Simulation summary

Formula  Case  Functional  Remark  Result
glassy Si3N4  reaction Si-N + HCl → Si-Cl + H-N of one molecule with one Si-N bond, in the reaction product formed at one typical 1.68 Å bond, where the attacked Si had 4 N ligands and the departing N bound 3 Si at 126° and 137° to that bond  r2SCAN+rVV10  a learned potential made the glass; other bonds change too; the molecule splits at another bond first; the attacked bond doesn't fully break  Si···N separation of the attacked centre and the leaving atom 1.82 Å; Si–Cl distance (attacked atom to the molecule's Cl) 2.55 Å; Cl–H distance (Cl from the molecule, H the transferred atom) 2.31 Å; leaving N–transferred H separation 1.04 Å
hydrogenated amorphous silicon carbonitride (SiCN:H) with 39% H (modelled as Si36N22C28H54)  reaction Si-N + H2 → Si-H + H-N of one molecule with one Si-N bond, at one 1.77 Å bond picked for a low product, with the attacked Si bonded to 1 H, 1 N and 2 C, and the leaving N to 1 H and 2 Si at angles of 114° and 121° to the bond, with the molecule beside it, before it reacts  r2SCAN+rVV10  the glass is a bond-switching model  Si···N separation of the attacked centre and the leaving atom 1.77 Å; Si···H separation of the attacked centre and the guest molecule's attacking atom 4.20 Å; attacking hydrogen–transferred hydrogen separation 0.75 Å; leaving N–transferred H separation 4.18 Å
hydrogenated amorphous silicon nitride (SiN:H) with 20% H (modelled as Si44N62H26)  reaction Si-N + NH3 → Si-NH2 + H-N of one molecule with one Si-N bond, at one 1.72 Å bond picked as typical, with the attacked Si bonded to 4 N, and the leaving N to 3 Si at angles of 123° and 147° to the bond, in the product  r2SCAN+rVV10  the glass is a bond-switching model; other bonds change too; the attacked bond doesn't fully break  Si···N separation of the attacked centre and the leaving atom 1.86 Å; Si–N distance (attacked atom to the molecule's N) 1.97 Å; N–H distance (N from the molecule, H the transferred atom) 2.44 Å; leaving N–transferred H separation 1.04 Å
non-crystalline SiCN hydrogenated to 21 at.% H (cell formula Si46N32C26H28)  reaction Si-N + H2O → Si-OH + H-N of one molecule with one Si-N bond, at one 1.79 Å bond picked for a low transition state and for a low product, with the attacked Si bonded to 1 H and 3 N, and the leaving N to 3 Si at angles of 89° and 120° to the bond, in the product  r2SCAN+rVV10  the glass is a bond-switching model  Si···N separation of the attacked centre and the leaving atom 3.55 Å; Si–O distance (attacked atom to the molecule's O) 1.66 Å; O–H distance (O from the molecule, H the transferred atom) 4.00 Å; leaving N–transferred H separation 1.03 Å
SiBCN (amorphous, 8 at% H, model formula Si28B24N54C8H10)  reaction Si-N + H2 → Si-H + H-N of one molecule with one Si-N bond, at one 1.82 Å bond picked for a low transition state, with the attacked Si bonded to 4 N, and the leaving N to 1 B and 2 Si at angles of 78° and 136° to the bond, in the product  r2SCAN+rVV10  the glass is a bond-switching model; other bonds change too; the molecule splits at another bond first  Si···N separation of the attacked centre and the leaving atom 2.80 Å; Si···H separation of the attacked centre and the guest molecule's attacking atom 1.48 Å; attacking hydrogen–transferred hydrogen separation 1.27 Å; leaving N–transferred H separation 1.06 Å
silicon-rich hydrogenated amorphous silicon nitride (SiN:H) with 13% H (modelled as Si52N56H16)  reaction Si-N + H2 → Si-H + H-N of one molecule with one Si-N bond, at one 1.79 Å bond picked for a low transition state, with the attacked Si bonded to 2 N and 2 Si, and the leaving N to 3 Si at angles of 112° and 115° to the bond, with the molecule beside it, before it reacts  r2SCAN+rVV10  the glass is a bond-switching model  Si···N separation of the attacked centre and the leaving atom 1.79 Å; Si···H separation of the attacked centre and the guest molecule's attacking atom 2.93 Å; attacking hydrogen–transferred hydrogen separation 0.75 Å; leaving N–transferred H separation 2.29 Å